Calculated properties

formula	space group	case	functional	remark	result
ordered SrCd<sub>0.5</sub>Zn<sub>0.5</sub>OSe	P3m1	in the Sr<sub>2</sub>CdZnO<sub>2</sub>S<sub>2</sub> lattice	MACE-MPA-0 (machine-learned potential)	-	Hill-averaged shear modulus G<sub>H</sub> 26.52 GPa; Young's modulus (Voigt–Reuss–Hill average) 71.43 GPa; single-crystal elastic constant C11 116.8 GPa; single-crystal elastic constant C12 66.99 GPa; single-crystal elastic constant C13 59.89 GPa; single-crystal elastic constant C33 97.62 GPa
MgTaVO<sub>6</sub>	Cm	-	HSE06	doubtful	directionally averaged hole effective mass (harmonic mean) 2.040 mₑ
Pt<sub>10</sub>GaPb	Pmmm	-	HSE06	-	enthalpy of formation -0.26 eV/atom
La<sub>2</sub>Fe<sub>17</sub>	R-3m	-	r2SCAN	-	total magnetic moment per atom 2.20 Bohr magnetons per atom
PbMgSSe	R-3m	-	AM05	-	directionally averaged hole effective mass (harmonic mean) 0.258 mₑ
VPtSe₂Te₂	-	nanosheet	optB86b-vdW	-	total magnetic moment per atom 0.14 Bohr magnetons per atom
Os<sub>6</sub>BSi<sub>2</sub>	P-62m	in the Fe<sub>6</sub>BSi<sub>2</sub> lattice	HSE06	-	theoretical band gap 0.00 eV
KTi₂PbO₆	C2/c	-	MACE-MPA-0 (machine-learned potential)	-	frequency of the lowest Γ-point optical mode (negative values denote imaginary frequencies) -151.9 cm^-1
TiCo<sub>4</sub>Ge<sub>3</sub>	I4/mmm	biaxial ε<sub>∥</sub> = -2.4%, (001) plane	PET-OMat-S (machine-learned potential)	-	V/N 12.4 Å^3/atom
Ti5C6	Cmmm	on the lattice of Ti5B6	r2SCAN	-	theoretical band gap 0.00 eV
Pt3SeS3Te2	P3m1	P3m1 order with 0% unlike pairs	rev-vdW-DF2	-	theoretical band gap 0.00 eV
TaTiRu<sub>2</sub>	Pmma	biaxial ε<sub>∥</sub> = +1.5%, (010) plane	OFR2	-	density of electronic states g(E) within roughly 0.2 eV on either side of the Fermi level 0.634 states/eV per atom